First-principles data

Within r2SCAN on HSE06 geometries, the Zn_{Ga}–Li_{i} complex in beta-Ga2O3 (charge +1, spin 1/2, on the Ga site with 4 O at a mean 1.84 Å, about C1 symmetry, nucleus: O with 3 Ga at 1.88 to 2.03 Å, 2.31 Å from the atom with the most spin) (remark: in a test radical the isotropic part was over 25% off the all-electron value) is found to have a ¹⁷O isotropic hyperfine coupling constant of -73.5 MHz and an anisotropic part b of the ¹⁷O hyperfine interaction (A∥ = a_iso + 2b) of -53.7 MHz.

Within LAK on r2SCAN geometries, a Zn atom (bonded to 4 O; 3.87 Å from the defect) at an O vacancy holding one H (charge +1; as H on metal; the missing O was bonded to 2 In, 1 Ga and 1 Zn; nearest metals Ga at 1.6 Å, Zn at 2.1 Å, In at 2.4 Å, In at 2.5 Å and Ga at 3.2 Å) in amorphous oxide with a metal composition of In:Ga:Zn = 4:1:1 (remark: such values missed their lab check; a learned potential made the glass) is found to have a ⁶⁷Zn NQCC (C_Q) of -20.7 MHz.

The band of the rock of CH3 bonded to C (mixed with the rock of CH2 bonded to C and N; the 3rd highest in wavenumber of 3 such; one mode per cell) at the reacting site after the step Hf(NEtMe)4 → Hf(NEtMe)3* + NEtMe* on clean (0001) surface of the β polymorph of Si3N4 (1.5 nm² cell) was studied in rev-vdW-DF2 (remark: such values missed their lab check in r2SCAN+rVV10; the product may have lower forms), where its harmonic vibrational wavenumber ν̃ equals 773 cm-1.

Within RPBE//rev-vdW-DF2, the reaction Ru(CO)2* → Ru(CO)* + CO* on Ru/Si-terminated CsCl-type RuSi(110) precovered with 8.2 SiCl per nm² (0.97 nm² cell) (remark: the surface itself rearranges; the layer rearranges into a higher form than its reference, and a lower one may exist; the layer has a lower arrangement that the search missed; the barrier may be too high, as the path starts above the reactants' lowest state; the search may have missed a lower arrangement of the layer; the layer is metastable; no saddle was found on the path) is found to have a barrier along the proposed path, relative to the adsorbed reactant of 0.69 eV.